First-principles data

| formula | symmetry | system | method | remark | result |
|---|---|---|---|---|---|
| rhombohedral FeInO3 | R32 | at p = 4 GPa | HSE06 hybrid DFT | - | calculated minimum direct band gap 3.809 eV; largest on-site spin moment 3.969 Bohr magnetons |
| trigonal ReWS3Se | P3m1 | - | GGA-PBE | - | density of states N(E) averaged over approximately E_F ± 0.2 eV 0.406 states/eV per atom |
| Na2Te | Fm-3m | +2.4% uniaxial strain along [111] | GW (G0W0 from PBE) | - | calculated bandgap energy 3.3 eV |
| trigonal MgAl2CGe | P3m1 | +1.2% [0001] uniaxial strain | SCAN | - | density of states N(E) averaged over approximately E_F ± 0.2 eV 0.147 states/eV per atom |
| TiN | - | (001) in-plane biaxial strain of +2.4% | GFN1-xTB (tight binding) | - | energy relative to the unstrained structure 13.19 meV per atom; average of the two in-plane principal stresses (tension taken as positive) 8.114 GPa |
| monoclinic SnGeSiS6 | Cc | - | GGA-PBE | - | harmonic mean of the directional hole effective masses 1.360 m_0 |
| cubic CaY | Pm-3m | - | GGA-PBE | - | D_calc 2.995 g cm⁻³; avg. NN distance r_NN 3.595 Å; a 4.151 Å; average Ca-site bond length (8 nearest neighbors) 3.595 Å |
| BaSrHf2S6 | P-6m2 | - | GGA-PBE | - | D_calc 5.127 g cm⁻³; avg. NN distance r_NN 2.716 Å; a 6.845 Å; cell length c 6.179 Å; average Hf-site bond length (6 nearest neighbors) 2.539 Å |
| rhombohedral MgCdSSe | R3m | - | GGA-PBEsol | - | C33 123.5 GPa; C44 37.96 GPa |
| rhombohedral CuMnSe2 | R-3m | - | GGA-PBE | - | volume per atom 18 A^3/atom |
| RbHClF | Ima2 | - | GGA-PBEsol | doubtful | harmonic mean of the directional hole effective masses 2.292 m_0 |
| Y2BiSbO7 | Imma | +5.4% shear strain between [001] and [010] | CHGNet 0.3.0 (machine-learned potential) | - | energy relative to the unstrained structure 9.709 meV per atom; stress in shear 3.968 GPa |